DFT results

Calculations on PbCO3 (P213) with G0W0@r2SCAN, before the exciton yield a computed G₀W₀ quasiparticle gap (excitonic effects neglected) of 6.71 eV.
With DFT (PBE), we obtain for TmSI (Pmmn) (remark: 4f moments left out) a magnetization M of 0.0 Bohr magnetons per atom.
Calculations on Ac4Te5S (P21/m) with r2SCAN+rVV10 yield a volume per atom of 36 Å3/atom.
With r2SCAN+rVV10, we obtain for the Cs-Au-Bi compound Cs5AuBi2 (I4/mcm, No. 140) a shear modulus of 5 GPa and an elastic modulus (E) of 14 GPa.
Calculations on molybdenum tetraphosphide (C2/m, No. 12) with DFT (r2SCAN) yield an enthalpy of formation of -0.3 eV per atom.
With DFT (PBE), we obtain for Mn3RhSi (manganese rhodium silicide) (P21, No. 4) an enthalpy of formation of -0.3 eV per atom.
Calculations on Cd2Mn3O8 (cadmium manganese oxide) (C2/m, No. 12) with r2SCAN+rVV10 yield an enthalpy of formation of -1.9 eV per atom.
Calculations on CoFeGaO4 (cobalt iron gallium oxide) (Imma, No. 74) with r2SCAN+U yield a magnetization M of 0.0 Bohr magnetons per atom. When CoFeGaO4 (spinel, Fd-3m) is measured, the saturation moment per atom is 0.55 μB (slowly cooled).
Calculations on the La-U-Ru compound La3URu4 (I-43m, No. 217) with DFT (PBE) yield a density of 9.92 g/cm3, a decomposition energy (negative if stable) of 236 meV atom⁻¹, a cohesive energy of 5.79 eV per atom and a density of states at the Fermi energy of 0.92 per eV per atom.
Calculations on ReIrSi3 (rhenium iridium silicide) (Pcca, No. 54) (without spin polarization) with DFT (r2SCAN) yield a density of 10.68 g/cm3, a cohesive energy of 6.07 eV per atom and a density of states at the Fermi energy of 0.07 per eV per atom.
Calculations on Ru2NbIn (Fm-3m) with DFT (r2SCAN) yield a volume per atom of 16 Å3/atom.
With r2SCAN+rVV10, we obtain for Co2Cs8S5Br3 (Cm, No. 8) a volume per atom of 37 Å3/atom.
With r2SCAN+U, we obtain for Ba9FeO10 (barium iron oxide) (P-3m1, No. 164) a maximum atomic magnetic moment μ_max of 2.90 μB, a saturation magnetization of 0.00 T and a magnetic energy difference ΔE = E_other − EFM (lowest-energy other order) of -41 meV per magnetic atom.
Calculations on Mn4F11 (manganese fluoride) (P1, No. 1) with r2SCAN+U yield a maximum atomic magnetic moment μ_max of 4.05 μB, a saturation magnetization of 1.04 T and a magnetic energy difference ΔE = E_other − EFM (lowest-energy other order) of 3 meV per magnetic atom.
Calculations on CaOCl (R-3m, No. 166) (without spin polarization) with r2SCAN+rVV10 yield a computed Eg of 0.0 eV.
Calculations on KNO3 (P4bm) with DFT (PBE) yield a magnetization M of 0.0 Bohr magnetons per atom.